Task: estimate the r2SCAN result for CaSmGa2Al2 (Imm2).
Answer: logarithmic moment ω_log of the Eliashberg spectral function at the r2SCAN level 15.7 meV, intrinsic London penetration depth calculated with r²SCAN 58 nm, ξ0 (clean limit, r2SCAN) 272 nm, relative spread of the superconducting gap Δk across the Fermi surface in r2SCAN 21 % and electron–phonon coupling constant times mean square phonon energy in r2SCAN 199 meV²

Task: estimate the r2SCAN result for BaCu₂Ga (R3̄m).
Answer: logarithmic moment ω_log of the Eliashberg spectral function at the r2SCAN level 8.5 meV, intrinsic London penetration depth calculated with r²SCAN 47 nm, ξ0 (clean limit, r2SCAN) 750 nm and electron–phonon coupling constant times mean square phonon energy in r2SCAN 63 meV²

Q: What does r2SCAN give for rock-salt yttrium monoselenide?
A: The logarithmic moment ω_log of the Eliashberg spectral function at the r2SCAN level is 10.0 meV, the intrinsic London penetration depth calculated with r²SCAN is 43 nm, the ξ0 (clean limit, r2SCAN) is 92 nm, the relative spread of the superconducting gap Δk across the Fermi surface in r2SCAN is 68 % and the electron–phonon coupling constant times mean square phonon energy in r2SCAN is 137 meV².

Q: What does r2SCAN give for Sc₂Zr₃N₄ (C2/m)?
A: The logarithmic moment ω_log of the Eliashberg spectral function at the r2SCAN level is 32.2 meV, the intrinsic London penetration depth calculated with r²SCAN is 57 nm, the ξ0 (clean limit, r2SCAN) is 180 nm, the relative spread of the superconducting gap Δk across the Fermi surface in r2SCAN is 62 % and the electron–phonon coupling constant times mean square phonon energy in r2SCAN is 856 meV².

Task: estimate the r2SCAN result for Ta₂NbC₃ (Immm).
Answer: logarithmic moment ω_log of the Eliashberg spectral function at the r2SCAN level 21.7 meV, intrinsic London penetration depth calculated with r²SCAN 36 nm, ξ0 (clean limit, r2SCAN) 57 nm, relative spread of the superconducting gap Δk across the Fermi surface in r2SCAN 32 % and electron–phonon coupling constant times mean square phonon energy in r2SCAN 1171 meV²

Q: What does r2SCAN give for rock-salt scandium monosulphide?
A: The logarithmic moment ω_log of the Eliashberg spectral function at the r2SCAN level is 16.2 meV, the intrinsic London penetration depth calculated with r²SCAN is 40 nm, the ξ0 (clean limit, r2SCAN) is 66 nm, the relative spread of the superconducting gap Δk across the Fermi surface in r2SCAN is 54 % and the electron–phonon coupling constant times mean square phonon energy in r2SCAN is 324 meV².

Q: What does r2SCAN give for HfNb₂C₃ (P3̄m1)?
A: The logarithmic moment ω_log of the Eliashberg spectral function at the r2SCAN level is 28.3 meV, the intrinsic London penetration depth calculated with r²SCAN is 48 nm, the ξ0 (clean limit, r2SCAN) is 80 nm, the relative spread of the superconducting gap Δk across the Fermi surface in r2SCAN is 19 % and the electron–phonon coupling constant times mean square phonon energy in r2SCAN is 1185 meV².

Q: What does r2SCAN give for La2Y2Rh3 (I213)?
A: The logarithmic moment ω_log of the Eliashberg spectral function at the r2SCAN level is 6.6 meV, the intrinsic London penetration depth calculated with r²SCAN is 104 nm, the ξ0 (clean limit, r2SCAN) is 206 nm, the relative spread of the superconducting gap Δk across the Fermi surface in r2SCAN is 20 % and the electron–phonon coupling constant times mean square phonon energy in r2SCAN is 52 meV².